DFT-r2SCAN run on ThZr2Co9 in R-3m finished: density ρ = 9.35 g/cm3, energy relative to the most stable decomposition products = 46 meV/atom, atomisation energy per atom = 5.13 eV/atom, electronic density of states at the Fermi level N(EF) = 1.03 per eV per atom
r2SCAN+rVV10 run on orthorhombic Y3AuO in No. 63 finished: density ρ = 7.59 g/cm3, energy relative to the most stable decomposition products = 44 meV/atom, atomisation energy per atom = 5.62 eV/atom, electronic density of states at the Fermi level N(EF) = 0.78 per eV per atom
DFT-r2SCAN run on Sc2Ge2O7 in P21/c finished: net magnetization = 0.00 μB per atom
r2SCAN+rVV10 run on rhombohedral CdSn2Sb2 in No. 166 finished: density ρ = 6.93 g/cm3, energy relative to the most stable decomposition products = 104 meV/atom, atomisation energy per atom = 2.71 eV/atom, electronic density of states at the Fermi level N(EF) = 0.43 per eV per atom
r2SCAN+rVV10 run on monoclinic Cu2Te3 in No. 12 finished: density ρ = 7.39 g/cm3, energy relative to the most stable decomposition products = 54 meV/atom, atomisation energy per atom = 3.16 eV/atom, electronic density of states at the Fermi level N(EF) = 0.38 per eV per atom
DFT-r2SCAN run on orthorhombic SrCu4Si2 in No. 65, (130) slab finished: work function φ = 3.71 eV
DFT-r2SCAN run on rhombohedral Bi2Te3 finished: net magnetization = 0.00 μB per atom
DFT-r2SCAN run on orthorhombic RhIrB in No. 62, (210) slab finished: work function φ = 5.38 eV
DFT-r2SCAN run on monoclinic MgFe2Mo2O8Cl2 in No. 12, (111) slab finished: surface energy σ = 0.34 J m⁻²
DFT-r2SCAN run on Sc2Ni2Zn in P4/m, (211) surface, no spin finished: work function φ = 3.70 eV
r2SCAN, from the optical spectrum run on rhombohedral Ti2In2N in No. 166 finished: plasma frequency of the Drude term = 4.40 eV
DFT-r2SCAN run on monoclinic AgGa(SO4)2 in No. 12, (101) slab finished: surface energy σ = 0.39 J m⁻²
DFT-r2SCAN run on Al2CS in I-42d finished: bulk modulus B0 = 121 GPa
strained cells' levels (r2SCAN, without spin-orbit coupling) run on orthorhombic CuAlSeS in No. 24 finished: deformation potential constant E1 for electrons = 5.0 eV
r2SCAN+rVV10 run on orthorhombic AuSi in No. 74 finished: average volume per atom = 19.5 A^3/atom
G0W0 with spin-orbit coupling run on orthorhombic TeO2 in No. 19 finished: theoretical band gap = 4.61 eV [lab value: TeO2 (α, P41212): optical gap = 3.75 eV]
r2SCAN with independent particles and HSE06's gap, at long wavelengths run on triclinic LiCdBO3 in No. 2, gap: HSE06, wavelength: 589, thickness: 500 finished: independent-particle refractive index in the long-wavelength limit = 1.728, independent-particle birefringence Δn in the long-wavelength limit = 0.074
r2SCAN+rVV10 run on tetragonal ZrW7 in No. 123, (001) slab finished: surface energy σ = 3.90 J m⁻²
DFT-r2SCAN run on orthorhombic SrPtO3 in No. 63, (130) slab finished: surface energy σ = 1.22 J m⁻²
HSE06 with spin-orbit coupling where it matters, at 300 K run on monoclinic CsSb5S8 in No. 8 finished: valence-band DOS effective mass md* from HSE06 = 3.56 m₀
r2SCAN+U run on orthorhombic MnVO4 in No. 62, temperature: 300 finished: four-phonon contribution to the total scattering rate of heat-carrying phonons at room temperature (BTE, r2SCAN+U) = 4.9 %, thermal-conductivity-weighted median phonon mean free path Λ50 at room temperature (Boltzmann transport, r2SCAN with Hubbard U) = 18.8 nm
DFT-r2SCAN run on Ba3SrO4 in Pm-3m, (210) surface finished: surface energy σ = 0.63 J m⁻²
DFT-r2SCAN run on Lu5SbTe5 in C2/m, (20-1) surface finished: surface energy σ = 0.49 J m⁻²
DFT-r2SCAN run on orthorhombic La2Fe2S5 in No. 36 finished: bulk modulus B0 = 78 GPa